Calculations on Cs2Na2Se (R-3m) with DFT (PBEsol) yield a K$_{0}$ of 8 GPa.
Calculations on PbLi$_{4}$Te$_{3}$ (R$\bar{3}$m) with r2SCAN+rVV10 yield a K$_{0}$ of 32 GPa.
Calculations on Nb$_{2}$Ti (P$\bar{3}$m1) with DFT (r2SCAN) yield a K$_{0}$ of 153 GPa.
Calculations on SnAlAuTe$_{4}$ (I$\bar{4}$) with DFT (r2SCAN) yield a K$_{0}$ of 29 GPa.
With r2SCAN+rVV10, we obtain for ZnLi$_{2}$Te$_{2}$ (Fdd2) a K$_{0}$ of 30 GPa.
Calculations on In$_{6}$Cu$_{3}$TlGeSe$_{13}$ (R3) with r2SCAN+rVV10 yield a K$_{0}$ of 35 GPa.
Calculations on RuNbB$_{2}$ (Pmc2$_{1}$) with DFT (PBEsol) yield a K$_{0}$ of 285 GPa.
With r2SCAN+U, we obtain for V$_{2}$LuLaO$_{6}$ (Pmn2$_{1}$) a K$_{0}$ of 192 GPa.
Calculations on Ga2GeB2O8 (P21/c) with DFT (r2SCAN) yield a K$_{0}$ of 193 GPa.
Calculations on KPrSnTe3 (P3m1) with r2SCAN+rVV10 yield a K$_{0}$ of 31 GPa.
With DFT (r2SCAN), we obtain for Pd$_{8}$La$_{3}$Sb$_{4}$ (Fm$\bar{3}$m) a K$_{0}$ of 109 GPa.
With DFT (r2SCAN), we obtain for V$_{2}$Ni$_{2}$MgO$_{8}$ (Cmce) a K$_{0}$ of 137 GPa.
Calculations on MoO$_{2}$F$_{2}$ (R32) with DFT (r2SCAN) yield a K$_{0}$ of 10 GPa.
With DFT (r2SCAN), we obtain for Bi$_{2}$PbS$_{4}$ (R$\bar{3}$m) (non-spin-polarized) a K$_{0}$ of 26 GPa. In experiments on Bi2PbS4 (galenobismutite, Pnma), the bulk modulus is 43.9 GPa (single crystal, single-crystal X-ray diffraction).
With DFT (r2SCAN), we obtain for Ti3MnCo4Sn3Sb (P-43m) a K$_{0}$ of 127 GPa.
Calculations on ScO (Pmmn) with DFT (r2SCAN) yield a K$_{0}$ of 135 GPa.
Calculations on CaLi$_{2}$Ge$_{2}$Te$_{4}$ (R$\bar{3}$m) with r2SCAN+rVV10 yield a K$_{0}$ of 42 GPa.
With DFT (r2SCAN), we obtain for CuPd$_{6}$Fe$_{2}$ (Fmmm) a K$_{0}$ of 176 GPa.
Calculations on PdSnSe (Pca21) with DFT (r2SCAN) yield a K$_{0}$ of 96 GPa.
Calculations on Mn2CoSn (Imm2) with DFT (r2SCAN) yield a K$_{0}$ of 101 GPa.
Calculations on Ta$_{6}$Si$_{2}$O$_{11}$ (P$\bar{3}$m1) with DFT (r2SCAN) yield a K$_{0}$ of 235 GPa.
Calculations on NbTeI (R3m) with r2SCAN+rVV10 yield a K$_{0}$ of 45 GPa.
With r2SCAN+rVV10, we obtain for ZnIn4SnN6 (P21) a K$_{0}$ of 147 GPa.
With DFT (r2SCAN), we obtain for BeFe$_{2}$As$_{2}$ (P2$_{1}$/m) a K$_{0}$ of 81 GPa.